compound	system	functional	remark	net s spin on the atom (in its PAW sphere) [electrons]	net p spin on the atom (in its PAW sphere) [electrons]	net d spin on the atom (in its PAW sphere) [electrons]
a-InGaZnO4 (cooling rate 270 K/ps)	Ga atom (neighbours O at 1.82, 1.86 and 1.91 Å; nearest metal Zn at 2.87 Å; 2.62 Å from the defect) with the most spin in its sphere at an O vacancy holding one H (charge 0; as H on metal; the missing O was bonded to 1 In, 1 Ga and 2 Zn; nearest metals Ga at 1.8 Å, Zn at 2.1 Å, In at 2.4 Å, Zn at 2.6 Å and Ga at 2.6 Å)	r²SCAN	a learned potential made the glass; this form is never the stable one in HSE06	0.059	0.086	0.013